| Crystal | Symmetry | Case | Theory | DOS within ~0.4 eV of E<sub>F</sub> [states/eV per atom] |
|---|---|---|---|---|
| HfWO<sub>4</sub> | Cmmm | subjected to -1% equibiaxial strain parallel to (001), a {001} plane of the underlying tetragonal lattice | GGA-PBE | 0.647 |